Calculated properties

Crystal & System & Theory & Remark & Shortest bond from adsorbate Cl to surface Al [Å] & Largest change in Si-Cl bond length on adsorption [Å] & Largest change in Si-Si bond length on adsorption [Å] \\
\hline
Si2Cl6 adsorbed on bare AlN(10-10) & coverage 1.08 per nm², intact & r2SCAN+rVV10 & at best metastable, as a reacted form is lower in r2SCAN+rVV10 & 2.47 & 0.061 & 0.024 \\